| Formula | Symmetry | Case | Functional | Work function [eV] |
|---|---|---|---|---|
| Mn2AlB2 MAB phase | Cmmm | (100) surface, 7.2 Å film | GGA-PBEsol | 4.61 |